{"formula": "Cd5HgS2Se4", "sg": "P3m1", "xc": "GGA-PBE", "volume [Å³ per atom]": 28.7}
{"formula": "19H-SiC", "sg": "P3m1", "xc": "GGA-PBEsol", "lattice constant a [Å]": 3.080, "lattice constant c [Å]": 47.87, "density [g/cm³]": 3.216, "mean distance to the nearest neighbour [Å]": 1.886, "shortest distance from Si to another atom [Å]": 1.885, "expt.": "a = 3.073, c = 47.75 Å (α, 19-layer); SiC (4-layer polytype, P63mc): density = 3.21 g/cm³ (ceramic, sintered, mixed 4H/6H, powder with 0.6 wt% O)"}
{"formula": "LuPdGe", "sg": "P63mc", "xc": "GGA-PBEsol", "density of states within about 0.2 eV of the Fermi level [states/eV per atom]": 0.688}
{"formula": "YGa5N6", "sg": "C2/m", "xc": "GGA-PBE", "mean electron mass [electron masses]": 0.12}
{"formula": "Li2TaSbO6", "sg": "R-3", "xc": "GGA-PBEsol", "computed smallest direct gap [eV]": 3.714}
{"formula": "InSbTe3", "case": "2D sheet", "xc": "GGA-PBEsol", "lattice constant a [Å]": 4.240, "mean distance to the nearest neighbour [Å]": 2.960, "height between the outermost atoms [Å]": 7.067}
{"formula": "Sr2PbZrO6", "sg": "P4/mmm", "case": "at 4.5 GPa", "xc": "HSE06@PBE", "computed smallest direct gap [eV]": 3.112}
{"formula": "W3MoS5Se3", "sg": "Pm", "case": "at 4 GPa", "xc": "LDA", "computed smallest direct gap [eV]": 1.151}
{"formula": "BaMnF4", "sg": "Cmc21", "xc": "PBE+U", "largest spin moment on one atom [μB]": 4.660, "expt.": "ordered moment = 4.8 μB (for Mn, neutron diffraction)"}
{"formula": "NbPt3S6Se2", "sg": "P2/m", "case": "at 4 GPa", "xc": "PBE+D3(BJ)", "remark": "doubtful", "density of states within about 0.4 eV of the Fermi level [states/eV per atom]": 0.370}
{"formula": "CuInGeS4", "sg": "I-4", "case": "+2.4% biaxial strain in the (001) plane", "xc": "GGA-PBE", "remark": "doubtful", "hole mass (harmonic mean over directions) [m_e]": 1.274}
{"formula": "theta-Al2O3", "case": "-2% uniaxial strain along [001]", "xc": "mBJ", "hole mass (harmonic mean over directions) [m_e]": 4.088}
{"formula": "As2AlB3N6", "sg": "P3m1", "case": "at 2 GPa", "xc": "GFN1-xTB (tight binding)", "density of states within about 0.4 eV of the Fermi level [states/eV per atom]": 0.234}
{"formula": "CuGaSi", "sg": "F-43m", "xc": "r²SCAN", "remark": "doubtful", "density of states within about 0.4 eV of the Fermi level [states/eV per atom]": 0.247}
{"formula": "AuNi6Al", "sg": "P4/mmm", "xc": "GGA-PBEsol", "net moment [μB per atom]": 0.24}
{"formula": "fluorite-type PtGa2", "sg": "Fm-3m", "xc": "rSCAN", "density of states within about 0.2 eV of the Fermi level [states/eV per atom]": 0.354, "mean Fermi velocity [10⁵ m/s]": 11.39}